Calculated properties

When the (1 0 1) face of Cu₇Ag₃ (space group P4/mmm) (11.2 Å thick layer) is calculated with DFT-PBEsol, the surface energy per unit area is 1.57 J m⁻².

We ran DFT (r2SCAN) on a germanium-on-aluminum substitution in Al₄Pt₄Sr₃ (space group I4̄2m) (1 in every 12 substituted) and found that its ΔE_sub is 0.27 eV.

When the (0 0 1) face of IrLi₂Na₂O₄ (space group C2/m) (6.0 Å thick layer) is calculated with DFT (r2SCAN), the surface energy per unit area is 0.46 J m⁻².

When a neutral Au vacancy (site 1 of 4) in Au8Cu4Bi (space group C2/m) (26-atom cell) is calculated with hybrid DFT (HSE06), the N(E) within ~0.4 eV of EF is 0.274 states/eV per atom.

When the (1 0 1) face of AgTaHf (space group P4/nmm) (12.8 Å thick layer) is calculated with DFT (r2SCAN), the surface energy per unit area is 2.11 J m⁻².

When wolframite-type TaScO₄ is calculated with LAK, the calculated widest gap in the density of states around EF is 4.876 eV and the calculated energy gap between occupied and unoccupied states is 4.876 eV.

When the (0 0 1) face of ZrGe₃ (space group Cmcm) (5.7 Å thick layer) is calculated with PBEsol+D3(BJ), the surface energy per unit area is 1.79 J m⁻².

We ran r2SCAN+D3(BJ) on the (112̄0) face of InZnZr₄C₂ (space group P6̄m2) (5.0 Å thick layer) and found that its N(E) within ~0.2 eV of EF is 0.792 states/eV per atom.

When a nitrogen-on-oxygen substitution (3-fold site) in H₂PbAlO₂F₃ (space group P1̄) (1 in every 8 substituted) is calculated with r2SCAN+rVV10, the M_tot per cell is 1 μ_B.

We ran AM05 on the (0 0 1) face of In₂CuAu₆ (space group P4₂/mnm) (8.0 Å thick layer) and found that its calculated VBM–CBM gap is 0.00 eV.

We ran DFT-PBEsol on CrHfAs (space group P6̄2m) and found that its volume is 15.0 Å³ per atom.

We ran EAM (force field) on the (0 0 1) face of Ni₂PtCo₃ (space group I4₁/amd) (21.0 Å thick layer) and found that its surface energy per unit area is 2.04 J m⁻².

We ran MGGAC on Fe6BSiGe (space group P-6) and found that its net magnetic moment μ is 1.51 μB per atom.

We ran DFT-PBEsol on a lead-on-tantalum substitution in γ-Ta₂Ba₄O₉ (space group P6₃/m) (1 in every 4 substituted) and found that its ΔE_sub is 9.72 eV.

When a slab model of the (100) surface of Zr₂Ge (ca. 10 Å thick, outermost zirconium exchanged for scandium) is calculated with HISS, the N(E) within ~0.2 eV of EF is 0.770 states/eV per atom.

When an aluminum-on-thallium substitution in HCuTlSeO₅ (space group P2₁/m) (1 in every 4 substituted) is calculated with hybrid DFT (HSE06) (remark: not the ground state), the calculated energy gap between occupied and unoccupied states is 1.377 eV, the M_tot per cell is 2 μ_B and the largest single-site spin moment (m_max) is 0.750 μ_B.